DFT results

## Ga2 Rh1 Sr1 (space group Cmcm, orthorhombic)
r2SCAN results
remark: metallic, and in good metals electrons carry most of the heat
Pugh ratio (K/G): 2.09
longitudinal sound velocity vL: 3.97 km/s
vt: 2.15 km/s
mean sound speed: 2.40 km/s
Debye temperature: 257 K
minimum lattice contribution to the thermal conductivity: 0.60 W/(m·K)

## Au1 Sn1 V2 (space group I4/mmm, tetragonal)
r2SCAN results
remark: metallic, and in good metals electrons carry most of the heat
Pugh ratio (K/G): 2.20
longitudinal sound velocity vL: 4.44 km/s
vt: 2.36 km/s
mean sound speed: 2.64 km/s
Debye temperature: 306 K
minimum lattice contribution to the thermal conductivity: 0.78 W/(m·K)

## Mg6 Pd1 (space group Cmcm, orthorhombic)
r2SCAN results
remark: metallic, and in good metals electrons carry most of the heat
Pugh ratio (K/G): 1.89
longitudinal sound velocity vL: 5.48 km/s
vt: 3.06 km/s
mean sound speed: 3.40 km/s
Debye temperature: 369 K
minimum lattice contribution to the thermal conductivity: 0.86 W/(m·K)

## Zr9Mo4Ni (space group P63/mmc)
r2SCAN results
remark: metallic, and in good metals electrons carry most of the heat
Pugh ratio (K/G): 3.46
longitudinal sound velocity vL: 5.01 km/s
vt: 2.29 km/s
mean sound speed: 2.58 km/s
Debye temperature: 282 K
minimum lattice contribution to the thermal conductivity: 0.72 W/(m·K)